{"formula": "GaAl₄P₄As", "sg": "I-4", "case": "neutral Ga-on-P antisite defect (GaP), 40-atom cell", "xc": "OFR2", "cell spin magnetic moment [μB]": 1.995, "maximum site-projected spin moment [μB]": 0.329}
{"formula": "Sc4GaAlN2", "sg": "P-6m2", "case": "(11-20) surface, 8.0 Å film", "xc": "r²SCAN", "surface energy [J m⁻²]": 1.55}
{"formula": "CsLuTe₂", "sg": "P6₃/mmc", "case": "(11-20) facet, 6.6 Å film", "xc": "HSE", "surface energy [J m⁻²]": 0.41}
{"formula": "Ga₃Al₃N₄As₂", "sg": "P3m1", "xc": "r²SCAN", "density of states within about 0.4 eV of the Fermi energy [states/eV per atom]": 0.090}
{"formula": "SrCa₂WN₄", "sg": "Pmn2₁", "case": "neutral W vacancy (VW), 32-atom cell, from the pure elements", "xc": "MACE-MPA-0 (machine-learned potential)", "E_form [eV]": 7.64}
{"formula": "B2 ScZn", "case": "(110) facet, 9.3 Å film", "xc": "r²SCAN", "work function Φ [eV]": 3.88}
{"formula": "Zn₃Ru₂OsF₁₈", "sg": "P3", "xc": "LDA", "remark": "doubtful: it includes the strain energy of another functional's geometry", "formation energy from the elements [eV atom⁻¹]": -2.20}
{"formula": "LaZnPO", "sg": "P4/nmm", "case": "(101) surface, 10.9 Å film", "xc": "HSEsol+SOC", "E_vac − E_CBM [eV]": 1.37}